Computed values

Compound & Space group & System & Functional & γ$_{surf}$ [J m⁻²] & observed \\
\hline
(10$\bar{1}$1) TiO$_{2}$ surface & P$\bar{3}$1m, No. 162 & - & r2SCAN & 0.79 & TiO2 (rutile, P42/mnm): mean surface energy 2.2 J/m² (surface enthalpy) \\
(105) Ni$_{2}$Ir$_{2}$Pt surface & I4/mmm, No. 139 & no spin & PBEsol & 2.37 & - \\
BaSr4MgSiTe4(001) surface & P4/nmm & - & r2SCAN & 0.23 & - \\
(10$\bar{1}$1) Ir$_{3}$Sn$_{2}$Bi surface & P$\bar{6}$2m, No. 189 & - & r2SCAN & 1.24 & - \\